Simulation summary

HISS predicts that a Zn substitutional on Cu (ZnCu) in Cu3CsO2 in P-3m1, no. 164 (1 in 18) has a theoretical largest energy gap near the Fermi level of 2.079 eV, a theoretical gap between the highest occupied and lowest unoccupied levels of 1.076 eV, a net spin magnetisation per cell of 1 μB and a largest atomic spin magnetic moment of 0.129 μB. HSE06 hybrid DFT predicts that the (101) surface of Au2ZnAt4 in I-42m (17.1 Å film) has an electron affinity of 4.0 eV. SevenNet-l3i5 (machine-learned potential) gives AlCuCr in P4/nmm, no. 129 a lowest q = 0 optical phonon frequency ν_opt (minus sign if imaginary) of 102.8 cm-1. r2SCAN meta-GGA predicts that an Ag substitutional on Mo (AgMo) (11-fold site) in Al4Mo in Cm, no. 8 (1 in 6) has a substitutional energy of 1.5 eV.